Computed values

amorphous 3:1:1 indium-gallium-zinc oxide, O atom (bonded to 4 In; 3.55 Å from the defect) at an O vacancy holding one H (charge -1; as H on metal; the missing O was bonded to 2 In and 1 Ga; nearest metals In at 2.0 Å, Ga at 2.2 Å, In at 2.3 Å, In at 3.4 Å and Ga at 3.6 Å)
functional: LAK on r2SCAN geometries
remark: such values missed their lab check; a learned potential made the glass; metals trap two of the electrons, and in HSE06 such forms are almost never as stable as charge +1
C_Q (e²qQ/h) of ¹⁷O: 2.87 MHz

HfO2 (Pca21), defect pair of an yttrium atom occupying a hafnium lattice site and an aluminum atom occupying a hafnium lattice site, charge -1, spin 1/2, about C1 symmetry, nucleus: O with 2 Hf at 2.05 to 2.09 Å and 1 Y at 2.13 Å, 2.93 Å from the atom with the most spin
functional: r2SCAN on HSE06 geometries
remark: this charge is never the stable one; the electron may be partly the host's own; in a test radical the isotropic part was over 25% off the all-electron value
¹⁷O A_iso: -4.83 MHz
electron–nuclear dipolar coupling constant T for ¹⁷O (A∥ = A_iso + 2T): -4.13 MHz

O-substituted N dangling bond with two Si back-bonds near the Si3N4/polar Al0.25Ga0.75N interfaces, N-face (000-1) Al0.25Ga0.75N/a-Si3N4 interface 2, 1.8 Å into the Si3N4
functional: r2SCAN
remark: one site in one model; one charge is only metastable; a nearby site is lower; a lower state of another sort isn't counted; the same calculation in HSE06 missed its lab check
energy of the 0/-1 transition level relative to the valence-band edge of Al0.25Ga0.75N: 4.43 eV

reaction chd* → cyclo[CH2CHCHCHCHCH]* + H* on Ru(0001) precovered with 1.3 dmbd per nm², 1.59 nm² cell, chd: 1,3-cyclohexadiene, dmbd: 2,3-dimethylbutadiene
functional: RPBE//rev-vdW-DF2
remark: the clean surface's cell may differ in width
TS energy shift, covered minus clean surface, gas-referenced: 0.42 eV

GaN(10-10) slab, initially bare, with Cl surface coverage of 4.1 atoms per square nanometre, A = 0.99 nm² per surface cell
functional: r2SCAN+rVV10
mean Bader charge before modification of surface Ga bonded to 1 Cl of the added atoms: 1.55 e
mean QTAIM (Bader) atomic charge of surface Ga in the modified surface, 1 added Cl attached: 1.68 e
avg. Ga-N back bond length, surface before modification, intact bonds, surface Ga with 1 added Cl: 1.867 angstrom
mean Ga–N back-bond length after modification, intact back bonds of surface Ga bonded to 1 added Cl: 1.964 angstrom

Mo(PhMe) adsorbed on Mo(110) precovered with 9.1 O per nm², 1.75 nm² cell
functional: rev-vdW-DF2
total net Bader charge summed over the adsorbate atoms: 0.91 e
adsorbate-induced work function change: -1.06 eV
highest-frequency harmonic mode of the adsorbate: 3124 cm^-1

amorphous Ga-Zn-O with Ga:Zn = 2:1, Zn atom (neighbours O at 1.87, 1.94 and 2.01 Å; H at 1.63 Å; nearest metal Ga at 3.00 Å; 1.63 Å from the defect) at interstitial H (charge -1; as H on metal; nearest metals Zn at 1.6 Å, Zn at 1.7 Å, Zn at 2.8 Å, Ga at 3.0 Å and Zn at 3.1 Å)
functional: r2SCAN
remark: such values missed their lab check; a learned potential made the glass; usually not the lowest form at this charge
⁶⁷Zn quadrupolar coupling constant C_Q: -14.3 MHz
quadrupolar asymmetry: 0.72

YCoGe2 (Cmcm), Fuchs–Sondheimer p = 0, no grain-boundary scattering, averaged over orientations
functional: r2SCAN + SOC + a Boltzmann size-effect model
remark: not checked against measurements; its bulk resistivity comes from a calculation that missed its lab check
295 K resistivity of a square nanowire, 5 nm × 5 nm cross-section: 72.8 uOhm cm
295 K resistivity of a square nanowire, 10 nm × 10 nm cross-section: 51.0 uOhm cm
295 K resistivity of a square nanowire, 20 nm × 20 nm cross-section: 40.3 uOhm cm
295 K resistivity of a square nanowire, 50 nm × 50 nm cross-section: 34.3 uOhm cm